According to rev-vdW-DF2//r2SCAN+rVV10, the reaction O-H* + MoCl5 → O-MoCl4* + HCl at a full inhibitor layer of pivalic acid (bound by tBuCOOH + OH* → C5H9O2* + H2O; 2.8 per nm²), less one molecule per cell, on amorphous SiO$_2$ film surface with an areal OH density of 4.1/nm² (lateral cell area: 1.45 nm²) (remark: not checked against measurements; one patch of a glass that a learned potential made; the slab has a lower form) has a transition-state energy (relative to the separated reactants) of 0.18 eV, an activation barrier (from the adsorbed state) of 1.05 eV, a shift of the transition-state energy by the inhibitor (inhibited less uninhibited surface, each at its best site) of 0.49 eV, a reaction energy (from the separated reactants to the adsorbed products) of -0.20 eV and a reaction energy (from the separated reactants to the separated products) of 0.07 eV.